DFT-PBEsol predicts that Ta2AuAl [P4/mmm, no. 123] (remark: without LO-TO splitting) has a maximum zone-center phonon frequency (no LO-TO splitting) of 353 1/cm. rVV10 gives ZrTi2SnSe8 [C2/m] (remark: without LO-TO splitting) a maximum zone-center phonon frequency (no LO-TO splitting) of 255 1/cm. DFT-PBEsol gives TaPd [P4/mmm, no. 123] (remark: without LO-TO splitting) a maximum zone-center phonon frequency (no LO-TO splitting) of 182 1/cm. DFT-PBEsol predicts that Ba2SrAl2As4 [C2/m] (remark: without LO-TO splitting) has a maximum zone-center phonon frequency (no LO-TO splitting) of 364 1/cm. DFT-PBEsol gives Sc5Ru4Rh [P4/mmm, no. 123] (remark: without LO-TO splitting) a maximum zone-center phonon frequency (no LO-TO splitting) of 307 1/cm. DFT (LDA) predicts that Ca2TeCl2 [P-3m1, no. 164] (remark: without LO-TO splitting) has a maximum zone-center phonon frequency (no LO-TO splitting) of 227 1/cm. DFT-PBEsol predicts that Pt3CuAl2 [P4/mmm] (remark: without LO-TO splitting) has a maximum zone-center phonon frequency (no LO-TO splitting) of 369 1/cm. DFT-PBEsol predicts that Sc5AuAl4 [P4/mmm, no. 123] (remark: without LO-TO splitting) has a maximum zone-center phonon frequency (no LO-TO splitting) of 288 1/cm. PET-OMat-S (machine-learned potential) predicts that Ir3Co4Pt [P4mm, no. 99] (remark: without LO-TO splitting) has a maximum zone-center phonon frequency (no LO-TO splitting) of 249 1/cm. PET-OMat-S (machine-learned potential) predicts that Pd4Au2Cu5 [C2/m, no. 12] (remark: without LO-TO splitting) has a maximum zone-center phonon frequency (no LO-TO splitting) of 200 1/cm. MACE-MPA-0+D3(BJ) (machine-learned potential) gives Li2AgAsS4 [I-42m, no. 121] (remark: without LO-TO splitting) a maximum zone-center phonon frequency (no LO-TO splitting) of 415 1/cm. EAM (force field) predicts that CoPtPdNi [I-4m2, no. 119] (remark: without LO-TO splitting) has a maximum zone-center phonon frequency (no LO-TO splitting) of 258 1/cm. rev-vdW-DF2 predicts that ordered Hf0.75Ti0.25Te2 [R-3m, no. 166] (remark: without LO-TO splitting) has a maximum zone-center phonon frequency (no LO-TO splitting) of 210 1/cm. rVV10 predicts that Nb2RhS6 [C2/m, no. 12] (remark: without LO-TO splitting) has a maximum zone-center phonon frequency (no LO-TO splitting) of 372 1/cm. DFT-PBEsol gives BaAsF [Cmcm] (remark: without LO-TO splitting) a maximum zone-center phonon frequency (no LO-TO splitting) of 244 1/cm. DFT-PBEsol predicts that La8Ag2Al [C2/m, no. 12] (remark: without LO-TO splitting) has a maximum zone-center phonon frequency (no LO-TO splitting) of 252 1/cm. SevenNet-l3i5 (machine-learned potential) gives YTaN2O [Pmc21] (remark: without LO-TO splitting) a maximum zone-center phonon frequency (no LO-TO splitting) of 805 1/cm. DFT-PBEsol predicts that AgInGeO4 [I-4] (remark: without LO-TO splitting) has a maximum zone-center phonon frequency (no LO-TO splitting) of 753 1/cm. PET-OMat-S (machine-learned potential) predicts that Ta5Mo [P-3m1, no. 164] (remark: without LO-TO splitting) has a maximum zone-center phonon frequency (no LO-TO splitting) of 183 1/cm. DFT-PBEsol gives ordered Mg0.2Cd0.8Se0.2Te0.8 [Cm, no. 8] (remark: without LO-TO splitting) a maximum zone-center phonon frequency (no LO-TO splitting) of 261 1/cm. PET-OMat-S (machine-learned potential) predicts that Sc2PdGa3 [P6_3/mmc, no. 194] (remark: without LO-TO splitting) has a maximum zone-center phonon frequency (no LO-TO splitting) of 271 1/cm. MACE-MPA-0 (machine-learned potential) gives ZrIrCu [Cmcm, no. 63] (remark: without LO-TO splitting) a maximum zone-center phonon frequency (no LO-TO splitting) of 215 1/cm. PET-MAD-S 1.6 (machine-learned potential) predicts that Y2PdGe [P2_1/m, no. 11] (remark: without LO-TO splitting) has a maximum zone-center phonon frequency (no LO-TO splitting) of 181 1/cm. PET-OMAD-S (machine-learned potential) predicts that Ta2NbWC4 [R3m, no. 160] (remark: without LO-TO splitting) has a maximum zone-center phonon frequency (no LO-TO splitting) of 701 1/cm.